compound & symmetry & method & distance from tantalum to the furthest atom in its first coordination sphere [Å] \\
\hline
Li3O4Ta & Pmn21, No. 31 & DFT-HSE06 & 1.855 \\